First-principles data

L10 TiRh, under +4.5% shear between [100] and [001] by LDA -> density of states within about 0.2 eV of the Fermi energy 1.180 states/eV per atom, mean Fermi speed 3.654 10⁵ m/s, strain energy per atom 4.664 meV/atom, τ 2.624 GPa
TiVCSi [P-3m1] by HSE06 -> enthalpy of formation -0.8 eV atom⁻¹
carbon diselenide [P42/mnm], under an applied pressure of 4 GPa by r2SCAN+D3(BJ) -> min. optical phonon freq. at Γ (imag. as negative) 60.28 cm^-1
VMo2 [P21/m] by PBEsol -> mean atomic volume 15 Å3/atom